A 2D form of GeSnS2Se2 was studied in DFT-r2SCAN, where its electron affinity equals 5.61 eV.